Simulation summary

| crystal | symmetry | system | method | remark | result | experiment |
|---|---|---|---|---|---|---|
| LiNbO3-type ZnTiO3 | R3c | - | SOGGA11-X | - | calculated widest DOS gap near the Fermi level E_F 6.784 eV; calculated E_gap (HOMO-LUMO) 6.784 eV | ZnTiO3 (R-3): band gap 3.1 eV |
| Mo8Ru(110) | I4/mmm | 6.6 Å film | r2SCAN meta-GGA | - | electron work function 4.8 eV | - |
| U2Ni2In | P4/mbm | - | DFT-LDA | - | DOS near E_F (about ±0.2 eV) 2.372 states/eV per atom; spin polarisation in the vicinity of the Fermi level 67.98 %; maximum site-projected spin moment 0.883 μB | - |
| CdGa2SnO6(001) | C2/c | 8.3 Å film | HSE06 hybrid DFT | - | average nearest-neighbor distance 1.865 Å; separation of the film's two opposite outermost atomic planes 7.487 Å; minimum nearest-neighbour distance 1.714 Å | - |
| MnRh2Sb | I4/mmm | (100) surface, 8.2 Å film | BLYP | doubtful: it includes the strain energy of another functional's geometry | surface energy per unit area 0.8 J m-2 | - |
| Sc2Co2Si | P-1 | - | r2SCAN meta-GGA | - | unit cell dimension a 5.018 Å; b 5.050 Å; unit cell dimension c 7.013 Å | - |
| EuBi2O4Cl | P4/mmm | Se-for-Cl substitution, 1 in 4 | r2SCAN meta-GGA | doubtful: it includes the strain energy of another functional's geometry | substitution energy 2.8 eV | - |
| V4Au2CN | P-3m1 | B-for-C substitution, 1 in 4 | r2SCAN meta-GGA | - | substitution energy 0.9 eV | - |